Relaxed structures from a DFT study of RhCl3 adsorbed on Si-terminated MnP-type RhSi(011) (axes b < a < c) precovered with 7.6 CH3 per nm²

They can include metastable forms and reference structures, such as a clean host or a free molecule. Learned potentials proposed many of the starting structures, and made any amorphous part.

A slab (C12Cl3H36Rh49Si48), relaxed in rev-vdW-DF2 with the first 48 atoms held:
148
Lattice="13.2151 0 0 -5.5688 11.9845 0 0 0 25" pbc="T T F"
Si 12.645 1.027 6
Si 5.431 1.414 6
Si 7.949 4.023 6
Si 0.735 4.41 6
Si 3.253 7.019 6
Si 9.255 7.406 6
Si -1.443 10.016 6
Si 4.559 10.403 6
Rh 10.353 0.718 6.726
Rh 1.421 2.201 6.726
Rh 5.657 3.714 6.726
Rh 9.94 5.197 6.726
Rh 0.961 6.71 6.726
Rh 5.244 8.194 6.726
Rh -3.735 9.707 6.726
Rh 0.548 11.19 6.726
Rh 3.475 0.243 6.992
Rh 7.711 1.756 6.992
Rh -1.221 3.239 6.992
Rh 3.015 4.752 6.992
Rh 7.298 6.235 6.992
Rh -1.681 7.748 6.992
Rh 2.602 9.231 6.992
Rh 6.838 10.744 6.992
Si 3.701 2.543 7.718
Si 9.702 2.93 7.718
Si -0.995 5.539 7.718
Si 5.006 5.926 7.718
Si 7.524 8.535 7.718
Si 0.31 8.922 7.718
Si 2.828 11.531 7.718
Si -4.386 11.918 7.718
Si 0.161 2.173 8.795
Si 6.162 2.559 8.795
Si 8.68 5.169 8.795
Si 1.466 5.556 8.795
Si 3.984 8.165 8.795
Si -3.23 8.552 8.795
Si -0.712 11.161 8.795
Si 5.289 11.548 8.795
Rh 6.848 0.35 9.521
Rh 11.084 1.863 9.521
Rh 2.152 3.346 9.521
Rh 6.388 4.859 9.521
Rh -2.544 6.343 9.521
Rh 1.692 7.856 9.521
Rh 5.975 9.339 9.521
Rh -3.004 10.852 9.521
Rh 4.228 1.375 9.729
Rh 8.433 2.934 9.711
Rh -0.469 4.395 9.746
Rh 3.769 5.977 9.764
Rh 8.047 7.381 9.754
Rh -0.958 8.905 9.751
Rh 3.382 10.409 9.766
Rh 7.575 11.947 9.78
Si 4.422 3.725 10.39
Si 9.113 0.741 10.452
Si 1.964 1.066 10.464
Si 10.46 4.061 10.489
Si -0.277 6.705 10.53
Si 5.787 7.078 10.501
Si 8.217 9.712 10.491
Si 1.085 10.052 10.476
Si 0.848 3.399 11.602
Si 6.918 3.722 11.635
Si 9.466 6.369 11.642
Si 5.664 0.359 11.678
Si 11.564 0.753 11.698
Si 2.195 6.787 11.677
Si 4.743 9.308 11.709
Si -2.486 9.79 11.662
Rh 7.696 1.53 12.146
Rh 2.942 4.525 12.072
Rh 11.763 3.096 12.228
Rh 2.392 9.11 12.218
Rh 6.784 10.497 12.23
Rh 3.324 0.095 12.334
Rh 4.921 2.544 12.319
Rh 7.158 6.045 12.314
Rh -1.789 7.575 12.34
Rh 9.175 4.114 12.411
Rh 8.8 8.568 12.413
Rh -0.214 10.09 12.388
Rh 0.577 1.094 12.465
Rh 0.272 5.557 12.514
Rh 4.418 7.011 12.524
Rh 4.098 11.468 12.478
Si 2.612 2.3 13.072
Si 5.114 4.801 13.174
Si 9.771 1.911 13.312
Si -1.997 5.237 13.331
Si 0.49 7.934 13.324
Si 6.537 8.222 13.318
Si -4.265 10.914 13.345
Si 1.813 11.271 13.323
C 7.892 5.627 14.304
C -2.462 8.125 14.314
C 3.984 0.095 14.403
H 8.205 4.57 14.441
H 4.937 0.63 14.469
C -0.046 1.613 14.483
H -0.594 2.565 14.514
H 8.729 6.284 14.547
H -3.563 8.07 14.455
H -2.158 9.154 14.522
C 4.834 11.051 14.455
H 5.931 11.071 14.531
C 3.825 7.239 14.598
Rh 3.149 3.774 14.692
H 2.838 6.773 14.664
H 4.484 10.043 14.691
H 12.509 0.802 14.802
Cl 1.049 4.689 14.752
H -1.45 11.05 14.764
H 3.769 8.288 14.91
H 7.085 5.793 15.021
H 3.267 0.608 15.054
H 0.82 1.709 15.148
H -2.021 7.461 15.059
C 9.72 2.069 15.209
Cl 5.526 3.849 15.194
C -2.039 5.126 15.234
C 0.612 8.059 15.218
C 6.658 8.332 15.218
C -4.291 10.835 15.246
C 1.564 11.425 15.203
H 4.422 11.767 15.165
H 4.516 6.698 15.254
H 9.432 3.101 15.448
H 7.033 0.495 15.501
H -1.758 4.102 15.512
H 7.723 8.354 15.489
H 1.594 8.459 15.502
H 0.665 10.893 15.537
H 8.954 1.405 15.63
H -0.153 8.763 15.578
H 6.193 9.244 15.609
H 7.881 10.692 15.557
H 10.682 1.861 15.7
H 10.187 5.339 15.662
H -1.304 5.795 15.699
H 0.473 7.096 15.728
H 6.2 7.478 15.729
H -3.702 10.005 15.655
H 2.428 10.99 15.728
H -3.937 11.767 15.703
Cl 2.786 2.836 16.791

A slab (C12Cl3H36Rh49Si48), relaxed in rev-vdW-DF2 with the first 48 atoms held:
148
Lattice="13.2151 0 0 -5.5688 11.9845 0 0 0 25" pbc="T T F"
Si 12.645 1.027 6
Si 5.431 1.414 6
Si 7.949 4.023 6
Si 0.735 4.41 6
Si 3.253 7.019 6
Si 9.255 7.406 6
Si -1.443 10.016 6
Si 4.559 10.403 6
Rh 10.353 0.718 6.726
Rh 1.421 2.201 6.726
Rh 5.657 3.714 6.726
Rh 9.94 5.197 6.726
Rh 0.961 6.71 6.726
Rh 5.244 8.194 6.726
Rh -3.735 9.707 6.726
Rh 0.548 11.19 6.726
Rh 3.475 0.243 6.992
Rh 7.711 1.756 6.992
Rh -1.221 3.239 6.992
Rh 3.015 4.752 6.992
Rh 7.298 6.235 6.992
Rh -1.681 7.748 6.992
Rh 2.602 9.231 6.992
Rh 6.838 10.744 6.992
Si 3.701 2.543 7.718
Si 9.702 2.93 7.718
Si -0.995 5.539 7.718
Si 5.006 5.926 7.718
Si 7.524 8.535 7.718
Si 0.31 8.922 7.718
Si 2.828 11.531 7.718
Si -4.386 11.918 7.718
Si 0.161 2.173 8.795
Si 6.162 2.559 8.795
Si 8.68 5.169 8.795
Si 1.466 5.556 8.795
Si 3.984 8.165 8.795
Si -3.23 8.552 8.795
Si -0.712 11.161 8.795
Si 5.289 11.548 8.795
Rh 6.848 0.35 9.521
Rh 11.084 1.863 9.521
Rh 2.152 3.346 9.521
Rh 6.388 4.859 9.521
Rh -2.544 6.343 9.521
Rh 1.692 7.856 9.521
Rh 5.975 9.339 9.521
Rh -3.004 10.852 9.521
Rh 8.435 2.917 9.704
Rh 3.737 5.934 9.688
Rh 4.229 1.392 9.777
Rh -0.483 4.389 9.782
Rh 8.04 7.374 9.777
Rh -0.962 8.902 9.753
Rh 3.348 10.374 9.764
Rh 7.564 11.903 9.772
Si 4.442 3.723 10.394
Si 9.118 0.707 10.463
Si 1.931 1.052 10.488
Si 10.446 4.061 10.504
Si -0.282 6.707 10.52
Si 5.758 7.063 10.476
Si 8.236 9.697 10.493
Si 1.068 10.05 10.483
Si 11.625 0.795 11.622
Si 0.905 3.438 11.596
Si 6.96 3.745 11.601
Si 9.46 6.373 11.641
Si 2.214 6.812 11.633
Si 4.775 9.376 11.635
Si -2.472 9.807 11.646
Si 5.674 0.37 11.663
Rh 2.985 4.581 12.046
Rh 7.713 1.556 12.152
Rh 4.989 2.543 12.349
Rh -1.822 7.59 12.316
Rh 2.489 9.072 12.35
Rh 6.726 10.582 12.329
Rh 3.357 0.074 12.374
Rh -1.336 3.027 12.359
Rh 7.159 6.01 12.351
Rh 4.523 7.113 12.419
Rh -0.179 10.096 12.416
Rh 4.124 11.585 12.445
Rh 0.72 1.16 12.495
Rh 9.229 4.123 12.466
Rh 0.287 5.598 12.502
Rh 8.778 8.582 12.461
Si 2.724 2.338 13.081
Si 5.086 4.903 13.079
Si 9.804 1.932 13.321
Si 0.448 7.936 13.335
Si 6.527 8.241 13.329
Si -4.231 10.921 13.341
Si 1.841 11.305 13.284
Si -1.954 5.239 13.354
C -2.724 8.071 14.233
C -0.538 2.378 14.285
C 7.811 5.408 14.335
H 9.367 8.19 14.329
C 5.879 11.123 14.255
H 0.113 1.454 14.371
H 8.334 4.419 14.388
C 3.165 8.676 14.367
H 4.76 11.097 14.371
C -1.534 11.855 14.411
H 4.971 0.417 14.509
H 4.119 9.176 14.532
H 11.783 0.131 14.552
H 3.275 7.599 14.588
H -2.288 9.002 14.6
H 0.069 3.189 14.692
Rh 3.498 3.792 14.68
H 8.481 6.179 14.722
H -1.375 10.802 14.696
Cl 1.519 5.052 14.768
H -2.523 7.271 14.946
H 11.857 2.14 14.966
Cl 5.668 2.81 14.958
H 6.961 5.279 15.014
H 6.231 10.403 14.992
H 3.305 0.321 15.093
H 2.437 9.085 15.07
C 9.574 1.937 15.215
C 0.331 8 15.234
C 6.388 8.05 15.234
C -4.272 10.839 15.247
C 1.698 11.503 15.172
C -2.02 5.137 15.259
H 6.955 0.542 15.418
H 8.489 2.013 15.38
H 5.941 7.068 15.438
H -1.714 4.124 15.54
H -0.59 7.505 15.555
H 0.273 9.044 15.574
H 8.106 10.211 15.574
H 0.963 10.819 15.614
H 2.675 11.319 15.643
H 9.929 1.021 15.707
H 10.04 2.802 15.702
H 10.194 5.318 15.675
H -1.302 5.812 15.743
H 1.17 7.51 15.739
H 7.386 8.071 15.701
H 5.761 8.792 15.74
H -3.354 10.426 15.681
H -4.406 11.848 15.669
Cl 2.793 2.699 16.607

A slab (C12Cl3H36Rh49Si48), relaxed in rev-vdW-DF2 with the first 48 atoms held:
148
Lattice="13.2151 0 0 -5.5688 11.9845 0 0 0 25" pbc="T T F"
Si 12.645 1.027 6
Si 5.431 1.414 6
Si 7.949 4.023 6
Si 0.735 4.41 6
Si 3.253 7.019 6
Si 9.255 7.406 6
Si -1.443 10.016 6
Si 4.559 10.403 6
Rh 10.353 0.718 6.726
Rh 1.421 2.201 6.726
Rh 5.657 3.714 6.726
Rh 9.94 5.197 6.726
Rh 0.961 6.71 6.726
Rh 5.244 8.194 6.726
Rh -3.735 9.707 6.726
Rh 0.548 11.19 6.726
Rh 3.475 0.243 6.992
Rh 7.711 1.756 6.992
Rh -1.221 3.239 6.992
Rh 3.015 4.752 6.992
Rh 7.298 6.235 6.992
Rh -1.681 7.748 6.992
Rh 2.602 9.231 6.992
Rh 6.838 10.744 6.992
Si 3.701 2.543 7.718
Si 9.702 2.93 7.718
Si -0.995 5.539 7.718
Si 5.006 5.926 7.718
Si 7.524 8.535 7.718
Si 0.31 8.922 7.718
Si 2.828 11.531 7.718
Si -4.386 11.918 7.718
Si 0.161 2.173 8.795
Si 6.162 2.559 8.795
Si 8.68 5.169 8.795
Si 1.466 5.556 8.795
Si 3.984 8.165 8.795
Si -3.23 8.552 8.795
Si -0.712 11.161 8.795
Si 5.289 11.548 8.795
Rh 6.848 0.35 9.521
Rh 11.084 1.863 9.521
Rh 2.152 3.346 9.521
Rh 6.388 4.859 9.521
Rh -2.544 6.343 9.521
Rh 1.692 7.856 9.521
Rh 5.975 9.339 9.521
Rh -3.004 10.852 9.521
Rh 8.43 2.918 9.743
Rh -0.469 4.393 9.725
Rh 8.063 7.391 9.717
Rh 4.235 1.388 9.755
Rh 3.768 5.965 9.755
Rh -0.955 8.898 9.754
Rh 3.376 10.406 9.756
Rh 7.575 11.939 9.813
Si 4.442 3.712 10.434
Si 9.112 0.739 10.475
Si 1.973 1.07 10.463
Si 10.47 4.067 10.467
Si -0.273 6.686 10.543
Si 5.795 7.076 10.455
Si 8.212 9.707 10.514
Si 1.081 10.052 10.469
Si 0.877 3.425 11.605
Si -2.47 9.785 11.639
Si 5.657 0.385 11.656
Si 11.594 0.788 11.678
Si 6.919 3.795 11.663
Si 9.439 6.367 11.683
Si 2.186 6.77 11.66
Si 4.753 9.32 11.664
Rh 2.963 4.529 12.077
Rh -1.42 3.125 12.196
Rh 7.099 6.125 12.164
Rh 2.4 9.098 12.195
Rh 3.359 0.084 12.328
Rh 7.617 1.573 12.315
Rh -1.793 7.573 12.308
Rh 6.756 10.524 12.321
Rh 4.979 2.624 12.445
Rh 9.181 4.102 12.382
Rh 8.809 8.591 12.428
Rh -0.195 10.104 12.397
Rh 0.608 1.097 12.456
Rh 4.409 7.062 12.483
Rh 4.121 11.486 12.456
Rh 0.284 5.577 12.563
Si 2.629 2.267 13.08
Si 9.863 1.922 13.285
Si 5.146 4.925 13.332
Si -2.019 5.234 13.325
Si 0.46 7.939 13.329
Si 6.573 8.155 13.312
Si -4.235 10.918 13.347
Si 1.864 11.213 13.32
C 7 2.118 14.325
C -2.522 8.06 14.284
H 6.261 10.692 14.275
C 5.178 11.001 14.273
H -3.607 7.868 14.438
C -1.483 11.83 14.359
H 5.048 0.347 14.461
C 0.143 1.652 14.51
H 5.906 2.13 14.506
H 7.361 3.129 14.537
C 3.751 7.551 14.478
H -2.311 9.107 14.503
H -0.343 2.633 14.552
Rh 3.293 3.715 14.613
H 3.392 8.583 14.583
H 2.93 6.85 14.66
H 4.636 10.151 14.696
H -1.367 10.774 14.655
H 12.672 0.867 14.84
Cl 1.223 4.818 14.846
H 5.163 11.864 14.939
H 7.42 1.415 15.043
H -2.009 7.444 15.019
H 3.391 0.334 15.05
H 1.03 1.685 15.152
C 9.948 2.016 15.184
C -2.185 5.143 15.216
H 4.558 7.363 15.186
C 0.483 8.012 15.23
C 6.765 8.184 15.204
C 1.846 11.086 15.22
C -4.267 10.833 15.253
H 7.8 8.47 15.431
H 10.986 2.041 15.542
H 9.455 2.946 15.499
H 11.287 4.121 15.516
Cl 5.621 4.884 15.463
H 2.052 10.039 15.473
H 10.004 5.361 15.551
H 6.6 7.171 15.595
H 1.506 8.044 15.623
H -0.05 8.914 15.567
H 7.904 10.706 15.572
H 9.432 1.186 15.68
H -1.49 5.808 15.745
H 0.001 7.129 15.666
H 6.097 8.88 15.731
H -3.69 9.992 15.656
H 0.89 11.366 15.684
H 2.643 11.691 15.672
H -3.893 11.755 15.714
Cl 3.185 2.461 16.578

A slab (C12Cl3H36Rh49Si48), relaxed in rev-vdW-DF2 with the first 48 atoms held:
148
Lattice="13.2151 0 0 -5.5688 11.9845 0 0 0 25" pbc="T T F"
Si 12.645 1.027 6
Si 5.431 1.414 6
Si 7.949 4.023 6
Si 0.735 4.41 6
Si 3.253 7.019 6
Si 9.255 7.406 6
Si -1.443 10.016 6
Si 4.559 10.403 6
Rh 10.353 0.718 6.726
Rh 1.421 2.201 6.726
Rh 5.657 3.714 6.726
Rh 9.94 5.197 6.726
Rh 0.961 6.71 6.726
Rh 5.244 8.194 6.726
Rh -3.735 9.707 6.726
Rh 0.548 11.19 6.726
Rh 3.475 0.243 6.992
Rh 7.711 1.756 6.992
Rh -1.221 3.239 6.992
Rh 3.015 4.752 6.992
Rh 7.298 6.235 6.992
Rh -1.681 7.748 6.992
Rh 2.602 9.231 6.992
Rh 6.838 10.744 6.992
Si 3.701 2.543 7.718
Si 9.702 2.93 7.718
Si -0.995 5.539 7.718
Si 5.006 5.926 7.718
Si 7.524 8.535 7.718
Si 0.31 8.922 7.718
Si 2.828 11.531 7.718
Si -4.386 11.918 7.718
Si 0.161 2.173 8.795
Si 6.162 2.559 8.795
Si 8.68 5.169 8.795
Si 1.466 5.556 8.795
Si 3.984 8.165 8.795
Si -3.23 8.552 8.795
Si -0.712 11.161 8.795
Si 5.289 11.548 8.795
Rh 6.848 0.35 9.521
Rh 11.084 1.863 9.521
Rh 2.152 3.346 9.521
Rh 6.388 4.859 9.521
Rh -2.544 6.343 9.521
Rh 1.692 7.856 9.521
Rh 5.975 9.339 9.521
Rh -3.004 10.852 9.521
Rh 8.427 2.917 9.741
Rh -0.455 4.392 9.71
Rh 3.349 10.377 9.749
Rh 7.569 11.921 9.697
Rh 4.238 1.42 9.795
Rh 3.739 5.918 9.753
Rh 8.047 7.377 9.775
Rh -0.942 8.917 9.781
Si 8.236 9.703 10.42
Si 9.106 0.73 10.487
Si 4.416 3.738 10.478
Si 10.476 4.055 10.46
Si -0.277 6.695 10.487
Si 5.762 7.065 10.492
Si 1.08 10.066 10.505
Si 1.897 1.094 10.56
Si 5.669 0.402 11.641
Si 6.948 3.82 11.646
Si 9.475 6.327 11.632
Si 2.24 6.799 11.624
Si 4.8 9.407 11.643
Si -2.409 9.761 11.587
Si 11.713 0.822 11.698
Si 0.956 3.352 11.667
Rh 6.842 10.571 12.112
Rh 3.319 0.123 12.223
Rh -1.363 3.144 12.155
Rh 7.693 1.593 12.29
Rh 2.911 4.582 12.286
Rh -1.809 7.539 12.318
Rh 2.509 9.068 12.319
Rh 9.232 4.098 12.421
Rh 0.306 5.604 12.45
Rh 7.182 6.07 12.372
Rh 4.532 7.145 12.44
Rh 8.819 8.541 12.406
Rh 4.145 11.588 12.383
Rh 5.028 2.559 12.477
Rh -0.185 10.124 12.479
Rh 0.786 1.192 12.675
Si -4.259 10.802 13.059
Si 9.989 1.904 13.281
Si 5.139 4.966 13.329
Si -1.93 5.187 13.318
Si 0.438 7.94 13.329
Si 6.55 8.358 13.285
Si 1.925 11.244 13.298
Si 2.852 2.257 13.494
C 1.933 5.053 14.191
C -2.774 7.964 14.231
H 7.266 1.918 14.25
C 6.163 2.145 14.27
H 0.802 5.088 14.293
H 9.323 8.132 14.296
C 3.314 8.593 14.277
C 7.878 5.654 14.383
H 3.75 7.569 14.4
H 8.888 6.039 14.516
H 4.094 9.315 14.531
H 7.872 4.58 14.639
H 2.325 5.999 14.567
H -2.324 8.867 14.646
H 5.671 1.27 14.708
Cl -1.193 10.945 14.683
Rh -3.419 11.836 14.795
H 6.104 3.018 14.922
H 2.16 4.261 14.904
H -2.639 7.127 14.919
H 2.518 8.647 15.02
Cl 0.044 0.854 15.111
H 7.228 6.174 15.092
C 10.043 1.802 15.179
C -1.847 4.978 15.214
C 5.026 5.197 15.23
C 0.377 7.88 15.234
C 6.525 8.733 15.153
C 2.022 11.326 15.2
H 6.275 9.799 15.279
C 3.045 2.363 15.408
H -1.251 4.064 15.367
H 5.264 6.246 15.448
H 9.997 0.759 15.519
H -0.664 7.7 15.527
H 3.021 10.973 15.499
H 7.466 0.359 15.587
H 10.966 2.246 15.57
H 9.186 2.349 15.607
H 3.999 5.027 15.568
H 7.535 8.605 15.573
H 3.758 3.148 15.686
H 10.384 4.822 15.68
H -1.335 5.799 15.732
H 1 7.093 15.677
H 5.817 8.136 15.744
H 0.658 8.842 15.68
H 1.272 10.691 15.686
H 3.491 1.429 15.805
H 5.698 4.584 15.845
H 2.096 2.523 15.939
Cl -3.557 10.704 16.799

A slab (C12Cl3H36Rh49Si48), relaxed in rev-vdW-DF2 with the first 48 atoms held:
148
Lattice="13.2151 0 0 -5.5688 11.9845 0 0 0 25" pbc="T T F"
Si 12.645 1.027 6
Si 5.431 1.414 6
Si 7.949 4.023 6
Si 0.735 4.41 6
Si 3.253 7.019 6
Si 9.255 7.406 6
Si -1.443 10.016 6
Si 4.559 10.403 6
Rh 10.353 0.718 6.726
Rh 1.421 2.201 6.726
Rh 5.657 3.714 6.726
Rh 9.94 5.197 6.726
Rh 0.961 6.71 6.726
Rh 5.244 8.194 6.726
Rh -3.735 9.707 6.726
Rh 0.548 11.19 6.726
Rh 3.475 0.243 6.992
Rh 7.711 1.756 6.992
Rh -1.221 3.239 6.992
Rh 3.015 4.752 6.992
Rh 7.298 6.235 6.992
Rh -1.681 7.748 6.992
Rh 2.602 9.231 6.992
Rh 6.838 10.744 6.992
Si 3.701 2.543 7.718
Si 9.702 2.93 7.718
Si -0.995 5.539 7.718
Si 5.006 5.926 7.718
Si 7.524 8.535 7.718
Si 0.31 8.922 7.718
Si 2.828 11.531 7.718
Si -4.386 11.918 7.718
Si 0.161 2.173 8.795
Si 6.162 2.559 8.795
Si 8.68 5.169 8.795
Si 1.466 5.556 8.795
Si 3.984 8.165 8.795
Si -3.23 8.552 8.795
Si -0.712 11.161 8.795
Si 5.289 11.548 8.795
Rh 6.848 0.35 9.521
Rh 11.084 1.863 9.521
Rh 2.152 3.346 9.521
Rh 6.388 4.859 9.521
Rh -2.544 6.343 9.521
Rh 1.692 7.856 9.521
Rh 5.975 9.339 9.521
Rh -3.004 10.852 9.521
Rh 8.433 2.904 9.748
Rh 3.357 10.385 9.726
Rh 7.566 11.94 9.694
Rh 4.211 1.378 9.764
Rh -0.44 4.422 9.761
Rh 3.758 5.956 9.776
Rh 8.057 7.372 9.755
Rh -0.96 8.909 9.758
Si 8.259 9.714 10.369
Si 9.133 0.7 10.534
Si 1.922 1.084 10.522
Si 4.402 3.711 10.47
Si 10.476 4.061 10.458
Si -0.285 6.734 10.494
Si 5.788 7.06 10.476
Si 1.07 10.057 10.479
Si 4.687 9.362 11.608
Si -2.466 9.734 11.617
Si 5.646 0.364 11.655
Si 11.63 0.8 11.674
Si 0.938 3.339 11.686
Si 6.921 3.773 11.652
Si 9.478 6.346 11.672
Si 2.186 6.741 11.693
Rh 6.758 10.522 11.989
Rh -1.412 3.114 12.178
Rh 2.981 4.512 12.192
Rh 2.39 9.091 12.192
Rh 7.627 1.563 12.327
Rh 7.155 6.053 12.333
Rh 8.751 8.569 12.337
Rh 3.328 0.024 12.361
Rh 4.98 2.558 12.393
Rh 9.199 4.08 12.383
Rh -1.79 7.563 12.351
Rh -0.199 10.096 12.428
Rh 0.7 1.109 12.504
Rh 0.257 5.47 12.478
Rh 4.428 7.069 12.482
Rh 4.126 11.535 12.515
Si 6.474 8.266 13.103
Si -4.347 10.86 13.156
Si 9.938 1.914 13.314
Si 2.744 2.266 13.333
Si 5.126 4.879 13.341
Si 0.483 7.881 13.312
Si 1.862 11.221 13.333
Si -2.001 5.206 13.357
C 7.026 2.086 14.33
C 7.761 5.939 14.401
C -2.39 8.104 14.37
H -1.03 10.563 14.43
C -1.617 11.506 14.373
H 5.953 1.894 14.523
H 7.219 3.147 14.498
C 0.911 4.955 14.472
H 8.771 6.339 14.478
H -2.435 9.187 14.486
Rh 7.193 9.861 14.525
H 0.714 3.885 14.595
H 1.978 5.162 14.632
C 4.076 7.57 14.559
H 3.606 8.554 14.623
H 4.594 0.327 14.737
H -3.369 7.712 14.659
H 7.755 4.91 14.78
Cl 4.993 10.718 14.783
H 3.389 6.781 14.883
Cl 0.278 0.368 15.024
H 7.122 6.56 15.041
H 7.595 1.508 15.057
H -1.649 7.71 15.064
H -2.469 11.38 15.057
C 10.128 1.931 15.196
C 2.859 2.33 15.228
C 5.092 4.734 15.239
C -2.178 5.106 15.246
H 0.324 5.515 15.198
H 4.975 7.573 15.19
C 0.68 7.993 15.201
C 1.796 11.128 15.231
H 11.202 1.945 15.436
H 3.919 2.323 15.514
H 4.036 4.702 15.539
H 1.74 7.938 15.484
H 0.288 8.964 15.528
H 2.09 10.111 15.516
H 9.655 2.829 15.617
H 2.403 3.237 15.642
H 5.57 3.817 15.603
H -1.651 4.195 15.563
H 9.989 5.023 15.559
H 0.798 11.334 15.642
H 9.703 1.041 15.673
H 2.365 1.463 15.679
H 5.558 5.586 15.744
H 2.517 11.806 15.703
H -1.741 5.957 15.781
H 0.149 7.217 15.764
Cl 8.016 8.858 16.459

A slab (C12Cl3H36Rh49Si48, net moment 1.4 μB), relaxed in rev-vdW-DF2 with the first 48 atoms held:
148
Lattice="13.2151 0 0 -5.5688 11.9845 0 0 0 25" pbc="T T F"
Si 12.645 1.027 6
Si 5.431 1.414 6
Si 7.949 4.023 6
Si 0.735 4.41 6
Si 3.253 7.02 6
Si 9.254 7.406 6
Si -1.443 10.016 6
Si 4.558 10.403 6
Rh 10.353 0.718 6.726
Rh 1.421 2.201 6.726
Rh 5.657 3.714 6.726
Rh 9.94 5.197 6.726
Rh 0.961 6.71 6.726
Rh 5.244 8.194 6.726
Rh -3.735 9.706 6.726
Rh 0.548 11.19 6.726
Rh 3.475 0.243 6.992
Rh 7.711 1.756 6.992
Rh -1.221 3.239 6.992
Rh 3.015 4.752 6.992
Rh 7.298 6.235 6.992
Rh -1.681 7.748 6.992
Rh 2.602 9.231 6.992
Rh 6.838 10.744 6.992
Si 3.701 2.543 7.718
Si 9.702 2.93 7.718
Si -0.995 5.539 7.718
Si 5.006 5.926 7.718
Si 7.524 8.535 7.718
Si 0.31 8.922 7.718
Si 2.828 11.531 7.718
Si -4.386 11.918 7.718
Si 0.161 2.173 8.795
Si 6.162 2.559 8.795
Si 8.68 5.169 8.795
Si 1.466 5.556 8.795
Si 3.984 8.165 8.795
Si -3.23 8.552 8.795
Si -0.712 11.161 8.795
Si 5.289 11.548 8.795
Rh 6.848 0.35 9.521
Rh 11.084 1.863 9.521
Rh 2.152 3.346 9.521
Rh 6.388 4.86 9.521
Rh -2.544 6.343 9.521
Rh 1.692 7.856 9.521
Rh 5.975 9.339 9.521
Rh -3.004 10.852 9.521
Rh 4.228 1.382 9.741
Rh 8.428 2.934 9.704
Rh -0.464 4.382 9.697
Rh 3.738 5.932 9.698
Rh -0.959 8.915 9.747
Rh 3.35 10.37 9.736
Rh 7.556 11.914 9.698
Rh 8.049 7.384 9.771
Si 4.414 3.723 10.448
Si 9.099 0.732 10.453
Si 1.952 1.074 10.464
Si 10.451 4.071 10.466
Si -0.283 6.717 10.461
Si 5.762 7.062 10.506
Si 8.244 9.707 10.476
Si 1.069 10.065 10.493
Si 5.682 0.42 11.683
Si 11.635 0.802 11.704
Si 0.952 3.419 11.682
Si 6.926 3.799 11.707
Si 9.479 6.375 11.662
Si 2.248 6.807 11.695
Si 4.816 9.38 11.674
Si -2.441 9.829 11.661
Rh -1.375 3.14 12.139
Rh 2.995 4.591 12.141
Rh 7.716 1.591 12.189
Rh 6.836 10.571 12.167
Rh -1.788 7.594 12.304
Rh 2.511 9.099 12.323
Rh 3.373 0.12 12.352
Rh 0.692 1.127 12.369
Rh 4.962 2.606 12.394
Rh 9.225 4.107 12.432
Rh 0.273 5.598 12.375
Rh 7.199 6.078 12.356
Rh -0.153 10.112 12.44
Rh 4.114 11.572 12.363
Rh 4.539 7.112 12.45
Rh 8.838 8.609 12.454
Si 9.92 1.9 13.279
Si 2.642 2.371 13.259
Si 5.139 4.897 13.322
Si -1.937 5.21 13.309
Si 0.505 7.883 13.295
Si 6.557 8.329 13.301
Si -4.254 10.97 13.314
Si 1.845 11.346 13.281
C -2.604 8.14 14.23
C 3.232 8.865 14.342
C 7.918 5.663 14.361
H -3.725 8.234 14.353
C -1.492 11.919 14.382
H 8.085 4.582 14.549
H 4.082 9.533 14.505
H 4.885 0.655 14.556
H 8.842 6.207 14.568
H 3.553 7.824 14.551
H -2.178 9.086 14.575
H -1.094 10.908 14.591
H -2.358 7.362 14.955
H 2.437 9.109 15.049
H 3.267 0.117 15.091
C 10.253 1.65 15.136
C 2.248 2.636 15.103
H 7.162 5.996 15.075
H 1.975 3.694 15.243
C 5.094 4.713 15.212
C -1.929 4.966 15.201
C 0.599 7.587 15.157
C 6.388 8.485 15.188
C -4.411 10.967 15.203
C 1.745 11.577 15.166
H 7.026 0.634 15.377
H 10.274 0.577 15.374
H 1.389 2.025 15.415
H 11.222 2.086 15.416
H -1.079 4.297 15.414
H 1.515 7.037 15.419
H 7.781 10.655 15.446
H 4.083 4.391 15.488
H 10.365 4.457 15.517
H -0.255 6.979 15.473
H 6.024 9.487 15.457
H 5.808 3.954 15.567
H 5.683 7.751 15.6
H 2.734 11.409 15.616
H -4.267 11.976 15.613
H 9.465 2.123 15.744
H 5.302 5.655 15.74
H 7.366 8.339 15.673
H 0.565 8.515 15.748
H -3.711 10.29 15.718
H 1.022 10.906 15.654
H 3.101 2.403 15.758
H -1.815 5.86 15.832
Cl -1.408 9.852 17.299
Cl 9.206 7.661 17.519
Rh -1.876 7.851 18.146
Cl 0.163 7.2 18.705
